DFT results

MgMnTeO6 (P312) by HSE06 (remark: not the ground state) → highest spin magnetic moment among all atomic sites 2.907 Bohr magnetons
LaNiAl (P-6m2) by rSCAN → volume 21.9 Å3/atom
NaAuC2 (P4/mmm), +2% biaxial (001) strain at constant perpendicular cell length by SCAN+rVV10 → E_strain 3.127 meV/atom, mean in-plane normal stress in the tension-positive convention 1.293 GPa
Pb2TiSnO6 (Pmm2) by MACE-MPA-0+D3(BJ) (machine-learned potential) (remark: without LO-TO splitting) → highest-frequency Γ mode without LO–TO splitting 694 cm-1